| Crystal | Space group | Case | Theory | Remark | ΔE<sub>f</sub> [eV] |
|---|---|---|---|---|---|
| rock-salt magnesium monosulfide | Fm-3m, cubic | S<sub>i</sub><sup>0</sup>, Mg-rich limit, 32-atom supercell | PBE+D3(BJ) | doubtful: it includes the strain energy of another functional's geometry | 5.63 |
| orthorhombic OsRu<sub>3</sub>B<sub>8</sub> | Amm2, orthorhombic | Vac<sub>Ru</sub><sup>0</sup> (site 2 of 2), 36-atom supercell, elemental reference states | r²SCAN | doubtful: it includes the strain energy of another functional's geometry | 3.47 |
| monoclinic ordered Sn<sub>0.125</sub>Si<sub>0.875</sub>C | Pm, monoclinic | C<sub>i</sub><sup>0</sup>, 32-atom supercell, elemental reference states | MACE-MPA-0 (machine-learned potential) | - | 3.43 |
| monoclinic TaW<sub>3</sub>N<sub>4</sub> | C2, monoclinic | Vac<sub>N</sub><sup>0</sup> (next to 1 Ta and 5 W), 24-atom supercell, elemental reference states | LAK | doubtful: it includes the strain energy of another functional's geometry | 0.18 |
| In4GaAlP6 | P1 | neutral H interstitial, 36-atom cell, from the pure elements | r²SCAN | doubtful: it includes the strain energy of another functional's geometry | 1.81 |
| NaCl-type indium(II) telluride | - | Vac<sub>Te</sub><sup>0</sup>, Te-rich limit, 32-atom supercell | MACE-MPA-0 (machine-learned potential) | - | 1.15 |
| trigonal VMo<sub>3</sub>N<sub>4</sub> | P-3m1, trigonal | B<sub>i</sub><sup>0</sup>, 32-atom supercell, elemental reference states | vdW-DF-C09 | doubtful: it includes the strain energy of another functional's geometry | 4.13 |
| triclinic Bi<sub>3</sub>SbSeTe<sub>5</sub> | P1, triclinic | Vac<sub>Bi</sub><sup>0</sup> (site 2 of 3), 30-atom supercell, elemental reference states | PBE+D3(BJ) | doubtful | 2.35 |
| TiSnS3Te | P3m1 | neutral Te interstitial, 24-atom cell, from the pure elements | PBE+D3(BJ) | - | 2.27 |
| hexagonal HfVN<sub>2</sub> | P-6m2, hexagonal | Va<sub>V</sub><sup>0</sup>, 32-atom supercell, elemental reference states | GGA-PBEsol | doubtful | 0.98 |
| orthorhombic ordered Si<sub>0.5</sub>Ge<sub>0.5</sub> | Pmma, orthorhombic | Vac<sub>Si</sub><sup>0</sup>, Si-rich limit, 32-atom supercell under -1.2% (100) biaxial strain ({110} of the parent cubic lattice) | GGA-PBEsol | - | 2.90 |
| trigonal SnGe<sub>3</sub>Si<sub>8</sub> | P3m1, trigonal | Vac<sub>Si</sub><sup>0</sup> (site 6 of 8), 36-atom supercell, elemental reference states | MACE-MPA-0 (machine-learned potential) | - | 2.06 |
| bct C | I4/mmm | neutral C interstitial, 32-atom cell, from the pure elements | SevenNet-l3i5 (machine-learned potential) | doubtful | 6.68 |
| TaMoN2 | P-6m2 | neutral Ta-on-Mo antisite, 36-atom cell, from the pure elements | PET-OMAD-S (machine-learned potential) | - | -1.96 |
| orthorhombic ordered Ge<sub>0.5</sub>Si<sub>2.5</sub>C | Pmm2, orthorhombic | Vac<sub>Si</sub><sup>0</sup> (site 5 of 5), 32-atom supercell, elemental reference states | PET-OMat-S (machine-learned potential) | - | 2.93 |
| CuAl2-type chromium diantimonide | - | Li<sub>i</sub><sup>0</sup>, Cr-rich limit, 24-atom supercell | AM05 | doubtful: it includes the strain energy of another functional's geometry | 2.02 |
| Na3Ag2Cl5 | Immm | neutral Na vacancy (site 1 of 2), 30-atom cell, from the pure elements | PBE+D3 | doubtful: it includes the strain energy of another functional's geometry | 3.88 |
| NiAs-type AuSn | - | Sn<sub>Au</sub><sup>0</sup>, Sn-rich limit, 32-atom supercell | PET-OMat-S (machine-learned potential) | - | 0.63 |
| Li16Nb2N8O | R-3 | neutral F interstitial, 27-atom cell, from the pure elements | GGA-PBE | - | -2.19 |
| monoclinic In<sub>5</sub>BN<sub>6</sub> | Cm, monoclinic | In<sub>i</sub><sup>0</sup>, 36-atom supercell, elemental reference states | GGA-PBE | - | 3.66 |
| rhombohedral CaPbF<sub>4</sub> | R-3m, rhombohedral | Vac<sub>Pb</sub><sup>0</sup>, biaxial ε<sub>∥</sub> = -1% in (0001) ({111} in cubic indices), 24 atoms/cell, μ<sub>i</sub> from the pure elements | GGA-PBEsol | - | 4.99 |
| rhombohedral MgNiO<sub>2</sub> | R-3m, rhombohedral | Vac<sub>O</sub><sup>0</sup>, 28-atom supercell, elemental reference states | GGA-PBEsol | - | 4.02 |
| C15 ScAl2 | Fd-3m | neutral Al-on-Sc antisite, 24-atom cell, Sc-rich | DFT-LDA | doubtful: it includes the strain energy of another functional's geometry | 2.54 |
| orthorhombic Hf<sub>3</sub>NbO<sub>8</sub> | Pmm2, orthorhombic | Vac<sub>O</sub><sup>0</sup> (site 4 of 6), 24-atom supercell, elemental reference states | SevenNet-l3i5 (machine-learned potential) | - | 4.54 |
| monoclinic SnSi<sub>5</sub>Ge<sub>6</sub> | Cm, monoclinic | Vac<sub>Ge</sub><sup>0</sup> (site 4 of 6), 36-atom supercell, elemental reference states | MACE-MPA-0 (machine-learned potential) | - | 1.87 |
| MgCdZnO3 | Cm | neutral Cd interstitial, 36-atom cell, from the pure elements | PBE+D3 | doubtful: it includes the strain energy of another functional's geometry | 2.13 |
| orthorhombic SiO<sub>2</sub> (silicon(IV) oxide) | C222<sub>1</sub>, orthorhombic | Vac<sub>O</sub><sup>0</sup> (site 3 of 3), Si-rich limit, 36-atom supercell | revPBE+D3(BJ) | doubtful: it includes the strain energy of another functional's geometry | 0.94 |
| cubic Li<sub>2</sub>RhGa | F-43m, cubic | Vac<sub>Ga</sub><sup>0</sup>, 32-atom supercell, elemental reference states | GGA-PBE | doubtful: it includes the strain energy of another functional's geometry | 2.56 |
| TaN | P-62m | neutral N vacancy, 36-atom cell, Ta-rich | GGA-PBEsol | - | 0.95 |
| WMo2ReS8 | Pmm2 | neutral W interstitial, 24-atom cell, from the pure elements | PET-OMat-S (machine-learned potential) | doubtful: it includes the strain energy of another functional's geometry | 3.99 |
| tetragonal ordered In<sub>0.5</sub>Al<sub>0.5</sub>N | I-42d, tetragonal | Al<sub>In</sub><sup>0</sup>, 32-atom supercell, elemental reference states | r2SCAN+D4 | doubtful: it includes the strain energy of another functional's geometry | -2.39 |
| trigonal TaWMo<sub>2</sub>S<sub>8</sub> | P3m1, trigonal | Vac<sub>S</sub><sup>0</sup> (site 2 of 8), 36-atom supercell, elemental reference states | optB88-vdW | doubtful: it includes the strain energy of another functional's geometry | 3.26 |